Simulation summary

Calculations on the (11-20) face of hafnium zirconium nitride (HfZrN2) [P-6m2, no. 187] (6.3 Å thick) with GGA-PBEsol yield a workfunction of 3.85 eV. Calculations on the (110) surface of LaIrP [I41md] (7.3 Å film) with r2SCAN meta-GGA yield a workfunction of 3.39 eV. With DFT-LDA, we obtain for the (010) surface of Ni2GeSi [P21/m] (10.1 Å film) a workfunction of 4.73 eV. With GGA-PBE, we obtain for the (111) surface of alpha′-Ag3In [Pm-3m] (7.3 Å film) a workfunction of 4.37 eV. With GGA-PBE, we obtain for a film with its surfaces parallel to the (001) planes of nickel (thickness ≈ 9 Å, Pd substituted for the outermost Ni) a workfunction of 5.07 eV. Calculations on the (11-20) face of Hf-Ga compound HfGa [P-6m2, no. 187] (9.4 Å thick) with GGA-PBE yield a workfunction of 3.18 eV. Calculations on the (100) surface of PdNiInSb [Pmn21] (5.5 Å film) with r2SCAN meta-GGA yield a workfunction of 4.27 eV. Calculations on the (110) face of Fe-Co compound Fe2Co [Cmme, no. 67] (5.8 Å thick) with GGA-PBE yield a workfunction of 4.28 eV. Calculations on the (001) face of Hf-Au compound Hf2Au [I4/mmm, no. 139] (11.5 Å thick) with r2SCAN meta-GGA yield a workfunction of 4.15 eV. With PBEsol+D3(BJ), we obtain for the Pb3GeSn2(010) surface [Imm2, no. 44] (20.9 Å thick) a workfunction of 4.16 eV. Calculations on the (010) surface of MnCoSi [Pnma] (5.3 Å film) with r2SCAN meta-GGA (remark: doubtful) yield a workfunction of 4.73 eV. With GGA-PBEsol, we obtain for the (001) surface of Mg4Sb2O [I4/mmm] (7.2 Å film) a workfunction of 4.20 eV.